Simulation summary

- tetragonal Zr₃Cu₄Ge₆ [I4/mmm, no. 139], interstitial Fe atom: r²SCAN binding energy (BE) of one additional Fe atom -0.26 eV, partial atomic volume of a single added Fe atom 9.0 Å^3, change in total magnetic moment of the cell on adding one Fe atom 1.18 Bohr magnetons
- tetragonal YSi₃ [I4/mmm, no. 139], interstitial Fe atom: GGA-PBEsol binding energy (BE) of one additional Fe atom 1.17 eV, partial atomic volume of a single added Fe atom 6.0 Å^3, change in total magnetic moment of the cell on adding one Fe atom 0.00 Bohr magnetons
- cubic TaW [Fd3̄m, no. 227], interstitial Fe atom: r²SCAN (remark: sensitive to the k-mesh) binding energy (BE) of one additional Fe atom -5.40 eV
- orthorhombic Sc₄HfN₅ [Immm, no. 71], interstitial Fe atom: r²SCAN binding energy (BE) of one additional Fe atom -7.05 eV, partial atomic volume of a single added Fe atom 15.7 Å^3, change in total magnetic moment of the cell on adding one Fe atom 1.07 Bohr magnetons
- Ba2Pd9Sb3 [C2/c], interstitial Fe: r²SCAN (remark: with the framework broken) binding energy (BE) of one additional Fe atom -1.21 eV
- 3R-YCuO₂, interstitial Fe atom: r²SCAN (remark: with one Cu atom pushed out of its site, with the framework broken) binding energy (BE) of one additional Fe atom -2.42 eV
- c-Zr3N4 [I-43d], interstitial Fe: r²SCAN binding energy (BE) of one additional Fe atom -5.23 eV, partial atomic volume of a single added Fe atom 30.3 Å^3, change in total magnetic moment of the cell on adding one Fe atom 2 Bohr magnetons
- Sc5TaN6 [C2/m], interstitial Fe: r²SCAN (remark: with the framework broken) binding energy (BE) of one additional Fe atom -6.87 eV